Formula	Space group	Case	Theory	Remark	Electron band mass [m_0]
KLiCrO4	No. 82	-1% biaxial strain in the (001) plane	DFT (PBEsol)	doubtful	4.99
Pb3SnS2Se2	No. 25	-	mBJ	-	0.19